* galena (PbS), Cr interstitial: r2SCAN+rVV10 Bader charge on Cr for defect charge state q = +3 1.24 e, Bader charge on Cr for defect charge state q = +2 1.10 e, Bader charge on Cr for defect charge state q = +1 0.94 e
* clean (01-12) surface of Cr2O3, top Cr atom (originally bonded to 5 O) carrying 3 HCOO (the surface has 3 H on its O atoms), surface area of 1.32 nm² per cell: r2SCAN+rVV10 (remark: a state may be metastable) QTAIM charge of the Cr atom 1.87 e, net Bader charge of all ligands -2.13 e, Δz of the Cr atom (positive outward) 1.17 Å, length of the shortest bond between Cr and a surface atom 1.88 Å, Nb(Cr–surface), remaining 3